Simulation summary

Calculations on the (001) surface plane of scandium gallium nitride Sc4GaN5 in Immm, no. 71 (7.8 Å thick film) with HSE06 yield a γ_surf of 3.2 J m⁻².

Calculations on Nb at the Sn position in stannite Cu2HgSnSe4 (1 out of 4) with r2SCAN yield a lattice constant a of 5.872 angstrom, a lattice constant c of 11.39 angstrom, an average distance from the impurity site to the 4 nearest atoms of 2.461 angstrom and a lattice volume change on a per-atom basis of -0.576 %.

Calculations on the (110) surface plane of intermetallic MgMnAu2 in P4/mmm, no. 123 (9.1 Å thick film) with r2SCAN yield a magnetization M of 1.1 μB/atom.

Calculations on the (100) surface plane of intermetallic ScRhPtSn in I-4m2, no. 119 (6.3 Å thick film) with LDA (remark: doubtful: it includes the strain energy of another functional's geometry) yield a γ_surf of 1.7 J m⁻².

With r2SCAN, we obtain for Cu2GeSeS2 in Cc a volume per atom of 19 Å3/atom.

Calculations on the (11-20) surface plane of iridium bismuth oxide Ir2BiO6 in P-31m, no. 162 (7.9 Å thick film) with PBEsol (remark: not the ground state; doubtful) yield a γ_surf of 1.3 J m⁻².

With PET-MAD-S 1.6 (machine-learned potential), we obtain for In6NSb3As2 in Cm a ΔE_f of -0.1 eV per atom.

Calculations on Rb2LiAlF6 in P-3m1 with SevenNet-l3i5 (machine-learned potential) yield an elastic stiffness constant C44 of 1.08 GPa and a Poisson's ratio (Voigt–Reuss–Hill average) of 0.350.

Calculations on intermetallic TaFe2Pt in I-4m2, no. 119 with MACE-MPA-0 (machine-learned potential) yield an elastic stiffness constant C44 of 106.0 GPa and a Poisson's ratio (Voigt–Reuss–Hill average) of 0.341.

With PBEsol, we obtain for MnIr3Al2 in P4/mmm an electronic DOS in a window of about ±0.4 eV centered on the Fermi energy of 0.419 states/eV per atom and a maximum site-projected spin moment of 3.386 μ_B.

With HSE06, we obtain for the hafnium zirconium nitride Hf3Zr6N in Cmc2_1, no. 36 a calculated E_gap of 0.0 eV.

With r2SCAN+SOC, we obtain for Ge at the Si position in scandium zinc silicide Sc3Zn4Si2 in P31m, no. 157 (1 out of 6) a substitution energy E_sub of -0.1 eV.